Computed values

formula, method, remark, "E_form (ref. Zn(s), HI(g), H2(g)) [eV]"
ZnI on the (111) surface of copper, r²SCAN+rVV10//rev-vdW-DF2, "the same calculation in rev-vdW-DF2 missed its lab check; some starts fell apart, so it may be short-lived", -1.66